DFT results

With optB88-vdW//rev-vdW-DF2, we obtain for PFO* → PO* + F* on Rh(100) (remark: not checked against measurements) an energy of reaction with all species adsorbed separately of 0.05 eV.
Calculations on Al on Si's site next to interstitial K in α-quartz SiO2 in P3221 (charge 0, C1 symmetry, atom: the defect's Al, with 4 O as neighbours) with r²SCAN yield a single-atom spring constant k_max along the stiffest direction with all other atoms clamped of 41.7 eV/Å², an on-site force constant along the intermediate principal axis (all other atoms fixed) of 27.9 eV/Å² and a smallest eigenvalue of the on-site force-constant matrix with all other atoms held fixed of 23.2 eV/Å².
With RPBE//rev-vdW-DF2, we obtain for adsorbed CHCC on θ-CuAl₂(101) with mixed Al/Cu termination (remark: the same calculation in rev-vdW-DF2 missed its lab check; the surface itself rearranges) an E_f (vs. CH₄(g), H₂(g)) of 5.82 eV.
With PBEsol, we obtain for aluminum-doped Hf₀.₂₅Zr₀.₇₅O₂ in the polar Pca2_1 phase, Al on 6.25% of cation sites with compensating V_O on 1.56% of O sites (stress-free, one quasi-random Zr23Hf7Al2O63 cell, uniform polarization reversal with the polar and spacer layers swapping roles) (remark: not checked against measurements) a transition-state energy for polarization switching, relative to the initial polar state of 33.4 meV per formula unit, an energy offset of the reversed-polarization state from the starting state, without dopant migration of 24.7 meV per formula unit and a Ps = ΔP/2 along the c axis of 41.8 μC cm⁻².
Calculations on a single In atom adsorbed at the B step edge (triangular microfacet) of Ir(111) with transition-state theory on RPBE with r2SCAN+rVV10's prefactor (remark: the same calculation in r2SCAN+rVV10 missed its lab check on barriers) yield a hopping rate per path for step descent at 25 °C of 7.9e+09 s⁻¹ and a hopping rate per path for step descent at 100 °C of 2.1e+10 s⁻¹.
With HSE06 ΔSCF, we obtain for an N atom (bonded to 1 H at 1.02 Å and 3 Ga at 1.92 to 1.93 Å; 0.5 Å from the defect's centre; 0.9 Å into the Al0.25Ga0.75N from the interface at the N face (000-1) of Al0.25Ga0.75N) at an N dangling bond (backed by three Ga) with added H (charge +1; spin moment 1 μB; 0.4 Å into the Al0.25Ga0.75N from the interface at the N face (000-1) of Al0.25Ga0.75N) in a stack of SiO2 on the polar faces of Al0.25Ga0.75N (remark: atoms' shifts narrowly missed their lab check; one small model of the interface; the mean of any spin-split line; its carriers may lie in a trap of the stack's own) a N 1s XPS chemical shift relative to the average binding energy inside defect-free Al₀.₂₅Ga₀.₇₅N of 1.31 eV.
With LAK ΔSCF on r2SCAN geometries, we obtain for a metal with a share of the trapped electrons at an O vacancy holding one H (charge -1; with two electrons trapped on metals) in amorphous In-Ga-Zn-O (In:Ga:Zn = 2:1:1) (remark: not checked against measurements; a learned potential made the glass; without the cell's charged background, about 0.2 eV higher per unit of positive charge; most sites may ionize in a larger cell; some sites aren't minima in HSE06; some sites include a lasting rearrangement of the glass; most sites are probably less stable than at charge +1) a Ga 2p ⟨ΔEb⟩ over 21 Ga sites (zero at the mean Ga binding energy of the film without defects) of -0.47 eV, a lower end of the range of Ga 2p binding-energy shifts ΔEb at 21 Ga sites (zero at the Ga mean of the film without defects) of -1.13 eV, a Ga 2p core-level shift (CLS) from the mean Ga 2p BE of the defect-free film, maximum across the 21 sites that are Ga of 0.04 eV, a mean Ga 2p binding energy of the 16 sites bound to 3 O minus that of all Ga atoms in the defect-free film of -0.56 eV, a mean Ga 2p binding energy of the 3 sites bound to 4 O minus that of all Ga atoms in the defect-free film of -0.21 eV and an In 3d ⟨ΔEb⟩ over 33 In sites (zero at the mean In binding energy of the film without defects) of -0.50 eV.
With rev-vdW-DF2, we obtain for the splitting of surface-bound H₂O into surface-bound OH and one H adatom on Mo(321) with C6H5C2H5 preadsorbed at an areal density of 1.2 nm⁻² (1.67 nm² cell, PhEt: ethylbenzene) a stretched O-H bond length in the TS geometry (bond breaking) of 1.26 Å, an imaginary frequency of the transition state (magnitude, rigid slab) of 1379 cm^-1, a Bader charge on the adsorbate in the transition state (net) of -0.42 e and an E_ZPE(TS) − E_ZPE(IS) of -0.20 eV.
With LC-ωPBE-D3(BJ)/SMD//B3LYP-D4, we obtain for the aqueous oxidation of the Ge-Si bond of Ge(OH)3-SiH3 (a cluster model of SiGe) by HO2⁻ (3 further explicit waters, etchant at 1 mol/L, multistep oxidation) (remark: this method missed its lab check; the change with temperature is unreliable; ωB97M-V's barriers for Ge and SiGe are far above those from measured etch rates) a log10 of the Eyring rate constant per bond (s⁻¹) at 80 °C and 1 M etchant of 0.8.
Calculations on the point defect As_Mg in Mg₃CdTe₄ in No. 215 (an ordered alloy) with HSE06 (remark: a charge may not be stable; a further charge may be stable) yield an upper limit of the stable charge-state range of 1 e and a minimum stable charge q_min of -2 e.
With LAK on r2SCAN geometries, we obtain for an O atom (bonded to 3 Ga and 1 Zn at 1.88 to 2.20 Å) in amorphous Ga-Zn mixed oxide with a molar Ga-to-Zn ratio of 2:1 (defect-free, quenched sample 5) (remark: such values missed their lab check; a learned potential made the glass) a ¹⁷O quadrupolar coupling constant C_Q of 3.32 MHz.
With HSE06 ΔSCF on r2SCAN+rVV10 geometries, we obtain for a C atom (in C8H12Pt; bonded to 3 C) of reacted Pt(MeCp)Me3 (split into C9H15Pt (on N and Si) and H (on N)) on bare β-Si3N4(0001) (coverage 0.67 per nm²) (remark: its lab check passed, but had no case like this; the surface is metastable, as it has a lower form; other products may be lower; less sure, as electrons probably drifted into a level that the hole pulls down) an EB(C 1s) (adsorbate-free surface E_vac = 0, calibrated to one experimental line) of 290.71 eV.
With RPBE on r2SCAN geometries, we obtain for the point defect Be_Nb in NbSi₂ in No. 180 (rich limits set by the pure elements or spontaneous vacancies, ignoring other compounds) (remark: not checked against measurements) a dissolution energy of Be from bulk Be (Nb-rich) of 3.59 eV and a dissolution energy of Be from bulk Be (Si-rich) of 2.01 eV.
Calculations on O on C's site with added H near the interface of nitrided SiO2 on the polar faces of 4H-SiC (3.3 Å into the 4H-SiC from interface 1, the Si face, (0001), of 4H-SiC against nitrided SiO2) with HSE06 (remark: one site in one model; one charge is only metastable; this method missed its lab check) yield a +2/+1 CTL referenced to the 4H-SiC VBM of -1.18 eV.
Calculations on the point defect S_Ge in diamond-cubic Ge (in its lowest form at each charge) with r²SCAN yield a relaxation volume for q = +2, EF at the VBM of 5.0 Å³, an Ω_rel for q = +2 with EF at the conduction-band minimum of 19.9 Å³, a linear strain dependence of the formation energy under in-plane biaxial tension on (001), defect charge +2, Fermi level pinned at the valence band edge of -29 meV/% and a dE^f/dε under [110] uniaxial tension, charge state +2, EF = EV of -14 meV/%.
With optB88-vdW on rev-vdW-DF2 geometries, we obtain for an ordered monolayer of the carboxylic acid C9H18O2 (R-COOH → RCOO* + ½ H2, R = octyl) on bare WC(0001), ending in W (remark: not checked against measurements; a small difference, which magnifies errors; at one density or more, a carboxylate has bent over, and binds through its carbon too) a ΔE_rxn per additional molecule for a coverage change from 3.90 to 4.55 nm⁻² (exothermic if negative) of -3.2 eV and a ΔE_rxn per additional molecule for a coverage change from 4.55 to 5.47 nm⁻² (exothermic if negative) of -3.9 eV.
With HSE06 on r2SCAN geometries, we obtain for an O atom (bonded to 1 In and 2 Ga; 3.92 Å from the defect) at interstitial H (charge -1; as a hydroxyl; nearest metals Ga at 2.6 Å, Ga at 2.6 Å, Ga at 2.7 Å, Ga at 2.8 Å and Ga at 3.0 Å) in amorphous In-Ga mixed oxide with a molar In-to-Ga ratio of 1:5 (remark: such values missed their lab check; a learned potential made the glass; metals trap two of the electrons, and in HSE06 such forms are almost never as stable as charge +1; includes a lasting rearrangement of the glass) a ¹⁷O quadrupolar coupling constant C_Q of 5.06 MHz.
Calculations on the (Fᵢ + P_N) complex in wurtzite GaN in No. 186 (net spin 1 μB at charge +2 and 0 μB at charge +1, in a metastable form at charge +1) with HSE06 (remark: it has rearranged away from the named sites; one charge is never the lowest (negative U)) yield a trap level Et − Ev (2+/+) of 1.60 eV and a trap depth Ec − Et (2+/+) of 1.61 eV.
With PBEsol, we obtain for diffusion of Ge along the Ir(111)–α-quartz SiO₂(0001) coincidence boundary, SiO₂ being O-terminated (matched at 13:4 surface cells, rotated by 13.9°, SiO2 strained by -0.4% and -0.4%) (remark: the same calculation in r2SCAN missed its lab check; an idealized interface; metastable, as the host can rebuild around the defect) a Ge interstitial/interstitialcy migration energy, [-101] direction of 1.43 eV and a Ge interstitial/interstitialcy migration energy, [1-21] direction of 1.43 eV.
With r2SCAN on HSE06 geometries, we obtain for substitutional vanadium in cubic diamond (C) (charge 0, spin 1/2, about D2d symmetry, nucleus: C with 4 C at 1.51 to 1.56 Å, 2.56 Å from the atom with the most spin, mean of 4 alike) an atomic spin population (Voronoi partitioning) of 0.001 electrons.
With RPBE ΔSCF on r2SCAN+rVV10 geometries, we obtain for a C atom (bonded to H, 2 C and Ru; one of 4 alike) of intact adsorbed Ru(EtCp)2 on pristine Cu(100) (coverage 0.99 per nm²) (remark: not checked against measurements; partly dissociated, with a bond stretched by over 18%; a charge-transfer final state, so the main line may lie higher) a core-level C 1s binding-energy shift (relative to C bonded to H, 2 C and Ru in gaseous Ru(EtCp)2, a mean over 4 such atoms, after adding the adsorbate-free surface's work function) of -0.54 eV.
Calculations on interstitial C next to a vacancy of Si in TiSi2 in Cmcm (vacancy on the 4c Si site whose nearest neighbor is Si at 2.51 Å, in a hole beside the vacant site) with RPBE + defect scattering theory (remark: not checked against measurements) yield an orientationally averaged specific residual resistivity (dilute limit) of 63.5 μΩ cm per at.%.
With LAK on r2SCAN geometries, we obtain for a Zn atom (bonded to 4 O; 2.97 Å from the defect) at an O vacancy (charge 0; the missing O was bonded to 3 In and 1 Ga; nearest metals In at 1.5 Å, Ga at 1.8 Å, In at 2.3 Å, In at 2.4 Å and Zn at 3.0 Å) in amorphous In-Ga-Zn-O (In:Ga:Zn = 3:1:2) (remark: such values missed their lab check; a learned potential made the glass; it may ionize in a larger cell) a C_Q(⁶⁷Zn) of 27.1 MHz.
Calculations on the point defect Rhᵢ in HfN in No. 225 with optB86b-vdW on r2SCAN geometries (remark: not checked against measurements; it pushes an atom of N off its site) yield a solution energy of Rh relative to bulk Rh of 8.29 eV.
Calculations on Al₃Sc in No. 221 (L12 structure, under a constant hydrostatic tension of 2 GPa, in tension along [111], other stresses relaxed, stress and strain counted from the hydrostatic state) with r²SCAN yield a volume strain εV in tension at ε = 15% of 12.1 %, a volume strain εV in tension at ε = 17.5% of 14.2 %, a volume strain εV in tension at ε = 20% of 16.4 % and a volume strain εV in tension at ε = 22.5% of 18.6 %.
Calculations on the (Cl_O + Cl_O) complex in α-Al₂O₃ (charge +1, spin 1/2, about C1 symmetry, nucleus: Cl with 3 Al at 2.13 to 2.28 Å, part of the defect, 2.86 Å from the atom with the most spin) with r2SCAN on HSE06 geometries (remark: this charge is never the stable one; the isotropic part lacks core polarization; in a test radical the isotropic part was over 25% off the all-electron value) yield a ³⁵Cl isotropic HFCC of 2.40 MHz and an anisotropic ³⁵Cl hyperfine parameter b (A∥ = a + 2b) of 0.14 MHz.
With HSE06 ΔSCF on r2SCAN geometries, we obtain for an O atom (neighbours In at 2.14 Å (which has 6 O), In at 2.16 Å (5 O), In at 2.17 Å (6 O), In at 2.27 Å (5 O); 2.53 Å from the defect) at an O vacancy holding two H (charge 0; as two H on metals; the missing O was bonded to 1 In and 2 Ga; nearest metals Ga at 2.0 Å, Ga at 2.1 Å, In at 2.4 Å, In at 2.9 Å and Ga at 3.6 Å) in amorphous In-Ga mixed oxide with a molar In-to-Ga ratio of 2:1 (remark: not checked against measurements; a learned potential made the glass) a ΔEB(O 1s) with respect to the pristine-film O average of -0.02 eV.
Calculations on an O atom (bonded to 1 Ga and 3 Zn; 3.99 Å from the defect) at an O vacancy (charge 0; the missing O was bonded to 3 Ga; nearest metals Ga at 1.4 Å, Ga at 1.7 Å, Ga at 2.4 Å, Zn at 3.4 Å and Zn at 3.7 Å) in amorphous Ga-Zn mixed oxide with a molar Ga-to-Zn ratio of 1:2 with r²SCAN (remark: such values missed their lab check; a learned potential made the glass; includes a lasting rearrangement of the glass) yield a ¹⁷O quadrupolar coupling constant C_Q of -3.08 MHz and a quadrupolar asymmetry of 0.56.
Calculations on ring fragment cyclo[C(CHCH₂)CCCHCH] adsorbed on the Al-terminated NiAl(100) facet with rev-vdW-DF2 yield a smallest bond length between C of the adsorbate and Al of the surface of 1.93 Å and a longest C–C bond in the adsorbed species of 1.55 Å.
Calculations on an O atom (bonded to 1 In and 2 Ga; 3.00 Å from the defect) at an O vacancy (charge 0; the missing O was bonded to 1 In and 2 Ga; nearest metals Ga at 1.5 Å, Ga at 1.6 Å, In at 2.3 Å, Zn at 2.9 Å and Zn at 2.9 Å) in amorphous In-Ga-Zn oxide (In:Ga:Zn = 1:2:1) with r²SCAN (remark: not checked against measurements; a learned potential made the glass; with the core hole its sign may differ) yield an initial-state ΔBE(O 1s) vs. the O mean in the defect-free film of -0.55 eV and an initial-state O 1s core-level shift (CLS) from the same atom's binding energy in the pristine structure of -0.07 eV.
Calculations on HI* → H* + I*, NiSi(111), Ni/Si-terminated, 6.0 I·nm⁻² pre-adsorbed (1.16 nm² cell) with rev-vdW-DF2 (remark: this method missed its lab check on clean surfaces' barriers; the clean surface was searched harder than the layer; the clean surface's value is doubtful) yield a ΔΔE_TS (covered − clean, each vs. gas phase) of 0.77 eV.
Calculations on the gas-phase ligand exchange SiH2I2 + SiH2I2 → SiHI3 + SiH3I with ωB97M-V//ωB97X-D3(BJ) (remark: not checked against measurements) yield an enthalpy change of the reaction at 298 K of 1.1 kJ/mol, a ΔG_rxn (100 °C, 1 bar) of 5.2 kJ/mol, a ΔG_rxn (200 °C, 1 bar) of 6.5 kJ/mol, a ΔG_rxn (300 °C, 1 bar) of 7.8 kJ/mol and a ΔG_rxn (400 °C, 1 bar) of 9.2 kJ/mol.